Q: What does PBE0-D3(BJ) give for the gas-phase reaction [Ag(iPr-amd)]2 → 2 Ag(iPr-amd) (iPr-amd: N,N'-diisopropylacetamidinato) (remark: not checked against measurements)?
A: The 298 K dissociation enthalpy is 306.1 kJ mol⁻¹ and the reaction entropy at 298 K and 1 bar is 241 J/(mol K).

Q: What does ωB97M-V//r2SCAN+rVV10 give for CF2 adsorbed on amorphous SiO2 with 4.1 Si-CH3 per nm² (coverage 0.69 per nm², reacted: CHF2 (with H from the surface, on C)) (remark: not checked against measurements; one small patch, and a learned potential made the glass; other products may be lower)?
A: The reactive adsorption energy relative to the gas-phase molecule (negative = exothermic) is -2.61 eV.